Simulation summary

According to PBEsol, Ga2Al2BP5 (R3m) (under biaxial strain of +1.5% in the (10-10) plane) has an energy relative to the unstrained cell of 5.034 meV/atom and a mean in-plane stress, positive in tension of 2.853 GPa.

At the HSE06 level, Ti2AlN (P6_3/mmc) (under biaxial strain of -0.5% in the (0001) plane) shows a density of states within about 0.2 eV of the Fermi level of 0.349 states/eV per atom, an energy relative to the unstrained cell of 0.771 meV/atom and a mean in-plane stress, positive in tension of -1.881 GPa.

At the CHGNet 0.3.0+D3(BJ) (machine-learned potential) level, Cd3Zn2Se3STe (Cm) shows a volume of 26.3 Å³ per atom.

At the PET-OMAD-S (machine-learned potential) level, Ti3InAl2 (P4/mmm) shows an elastic constant C44 of 94.07 GPa, a Poisson's ratio (Hill average) of 0.275, a longitudinal speed of sound in a polycrystal of 5.938 km/s, a transverse speed of sound in a polycrystal of 3.308 km/s and an elastic Debye temperature of 429.2 K.

According to r2SCAN, BaSeBr (Immm) (-4.5% [010] uniaxial strain) has a static dielectric constant of 7.0.

According to HISS, delafossite cuprous aluminate (R-3m) (under biaxial strain of +1% in the (10-10) plane) has a computed band gap of 4.29 eV.

According to r2SCAN, ZnPbTe2 (P-4m2) has a density of 5.912 g/cm³, a mean distance to the nearest neighbour of 2.797 Å, a mean distance from Zn to its 4 nearest neighbours of 2.684 Å and a mean distance from Pb to its 4 nearest neighbours of 3.138 Å.

According to SevenNet-l3i5 (machine-learned potential), Lu2ZnIn (P4/mmm) (remark: doubtful: it relaxed to a cell whose proportions differ from the given one's by over 8%) has a volume of 23.4 Å³ per atom.

At the Stillinger-Weber (force field) level, Cd2HgZn2S5 (R3m) shows a lowest optical phonon at the zone centre (negative if imaginary) of 41.94 cm⁻¹.

According to r2SCAN-L, MgCdSnS3 (P3m1) (under biaxial strain of +1% in the (11-20) plane) has a computed smallest direct gap of 1.538 eV.

At the PBEsol level, InBF4 (indium(I) tetrafluoroborate) (I-42m) shows a bulk modulus of 18 GPa.

According to HSEsol, BaMgAl2Ga (F222) has a density of states within about 0.4 eV of the Fermi level of 0.290 states/eV per atom, a highest zone-centre vibration of the computed cell of 340.2 cm⁻¹ and an energy of mixing from BaMgGa3 and BaMgAl3 in the I-4m2 structure of 29.11 meV/atom.

At the HSE06 level, Cs2CaZnAs2 (P-4m2) shows a highest zone-centre vibration of the computed cell of 248.6 cm⁻¹.

At the BLYP level, Ga4CN2O (I-42m) shows a volume of 12.7 Å³ per atom.

According to PET-MAD-S 1.6 (machine-learned potential), Ga3AlN4 (I-42m) (under biaxial strain of +1.2% in the (001) plane) has a volume of 11.3 Å³ per atom.

At the optB88-vdW level, RbTlO2 (R-3m) (on the lattice of RbLaO2) (remark: doubtful) shows a hole mass (harmonic mean over directions) of 1.846 m_e.

At the PBEsol level, Rb2SCl6 (Fm-3m) (using the Rb2SeCl6 cell parameters) shows a computed band gap of 2.19 eV.

According to r2SCAN, CaScCu2Ge2 (P-3m1) (remark: without LO-TO splitting) has a highest zone-center phonon frequency of 250 cm⁻¹.

According to HSE06+D3, BeS (beryllium sulfide) (P-3m1) (under biaxial strain of -1% in the (0001) plane) has a strain normal to the (0001) plane of 0.206 %.

According to LDA, MoCu2 (P6/mmm) has a density of states within about 0.2 eV of the Fermi level of 0.811 states/eV per atom and a mean Fermi velocity of 3.040 10⁵ m/s.

According to GW (G0W0@r2SCAN), Te (P3121) (+0.5% uniaxial strain along [0001]) has a computed band gap of 0.99 eV. In experiments on unstrained Te (P3121), the band gap is 0.33 eV (0 K).

At the SevenNet-0 (machine-learned potential) level, BaRh3B2 (P6/mmm) (under biaxial strain of -2% in the (0001) plane) shows an energy relative to the unstrained cell of 6.984 meV/atom and a mean in-plane stress, positive in tension of -3.738 GPa.

According to SevenNet-l3i5 (machine-learned potential), HfTaNb2C4 (Cmmm) (remark: without LO-TO splitting) has a highest zone-center phonon frequency of 689 cm⁻¹.

At the HSE06 level, MoSnO4 (P213) (-1.5% biaxial strain in the (001) plane) shows a computed band gap of 3.87 eV.

At the vdW-DF2 level, Ag5InF8 (I-4) shows a formation energy of -1.73 eV per atom.

At the PBEsol level, BaSI (Immm) shows a transverse speed of sound in a polycrystal of 1.278 km/s and an elastic Debye temperature of 127.5 K.

At the LAK level, BaCuO4 (P-1) (remark: doubtful: it includes the strain energy of another functional's geometry) shows a formation energy of -1.37 eV per atom.

At the PBEsol level, ReTiMoS6 (P3m1) shows a density of states within about 0.2 eV of the Fermi level of 0.484 states/eV per atom and a largest spin moment on one atom of 0.000 μB.

At the r2SCAN level, B6Sb5P (P31m) shows a lowest optical phonon at the zone centre (negative if imaginary) of 103.5 cm⁻¹.

According to HISS+SOC, Ba3In2Zn (P4/mmm) (on the lattice of Ba3Mg2Zn) has a density of states within about 0.2 eV of the Fermi level of 0.704 states/eV per atom.

According to r2SCAN, BaAu3Ag2 (P6/mmm) has a density of 11.74 g/cm³ and a mean distance to the nearest neighbour of 2.921 Å.

At the r2SCAN level, cubic perovskite BaMoO3 (Pm-3m) (under biaxial strain of +2.4% in the (001) plane) shows a density of 6.877 g/cm³, a mean distance to the nearest neighbour of 2.195 Å, a shortest distance from O to its first shell of neighbours of 1.986 Å, a longest distance from O to its first shell of neighbours of 2.068 Å and a strain normal to the (001) plane of -1.674 %. Measurements on unstrained BaMoO3 (perovskite type, Pm-3m) find a density of 7.079 g/cm³ (X-ray cell volume).